Calculated properties

[PBE+D3(BJ)] W2SSe3 (Pmn21), Sb substituting for Se (site 1 of 3), 16.7% Sb: lattice parameter along the a axis = 3.210 Å, cell parameter along the b axis = 13.05 Å, unit-cell parameter c = 5.658 Å, average of the 3 shortest interatomic distances from the doping site = 2.828 Å, per-atom volume change ΔV/V0 = 2.402 %